First-principles data

* Ti4C3 [No. 12]: r²SCAN+rVV10 compression modulus 206 GPa
* RbCr3O8 [No. 12]: r²SCAN+rVV10 compression modulus 35 GPa
* Ag2MgGeO4 [Pc]: r²SCAN+rVV10 compression modulus 98 GPa
* PtSbSe [No. 198]: r²SCAN+rVV10 compression modulus 113 GPa
* Ti2Co3Sn2 [No. 160]: r2SCAN compression modulus 150 GPa
* PbNi2F9 [No. 150]: r2SCAN compression modulus 33 GPa
* Fe4Zn [No. 69]: r2SCAN compression modulus 152 GPa
* BaZnIn [C2/m]: r2SCAN compression modulus 23 GPa
* Ca2MgTeO6 [No. 12]: r2SCAN compression modulus 139 GPa
* MgCu6Al6 [No. 71]: r2SCAN compression modulus 120 GPa
* PtCuAl4 [No. 123]: r2SCAN compression modulus 121 GPa
* Ca4CoO6 [No. 167]: r²SCAN+rVV10 compression modulus 130 GPa
* cobalt phosphoselenide [No. 61]: PBEsol compression modulus 154 GPa
* Sr2Pd2Bi [No. 71]: r2SCAN compression modulus 57 GPa
* CsNaS [P4/nmm]: r2SCAN compression modulus 23 GPa
* PdGe2 [I4/mcm]: r2SCAN compression modulus 115 GPa
* Zr10Al3Sb3 [Fmm2]: r2SCAN compression modulus 115 GPa
* cadmium tetraphosphide [No. 14]: PBEsol compression modulus 65 GPa
* AgMnBr4 [No. 14]: r²SCAN+rVV10 compression modulus 22 GPa
* ScSeS [No. 2]: r²SCAN+rVV10 compression modulus 60 GPa
* ilmenite-type LiNbO3 [R-3]: r2SCAN compression modulus 91 GPa; vs measured: LiNbO3 (R3c): bulk modulus 112 GPa
* Sc6O5 [No. 12]: r2SCAN compression modulus 166 GPa
* Cu2ZnGeTe4 [I-42m]: r²SCAN+rVV10 compression modulus 57 GPa
* Dy3GaO6 [Cmc21]: r2SCAN compression modulus 157 GPa
* ScZrC2 [No. 166]: r2SCAN compression modulus 190 GPa
* BaGd2MgO5 [No. 71]: r2SCAN compression modulus 133 GPa
* CaMn2O4 marokite: r²SCAN+U compression modulus 127 GPa
* RbAlI3 [P21/c]: r²SCAN+rVV10 compression modulus 10 GPa
* NaZr3N4 [Pm-3m]: r2SCAN compression modulus 232 GPa
* InAsTe [No. 62]: r²SCAN+rVV10 compression modulus 23 GPa
* Hf6Ni7Al16 [No. 225]: r2SCAN compression modulus 146 GPa
* AgCdInS3 [No. 33]: r2SCAN compression modulus 59 GPa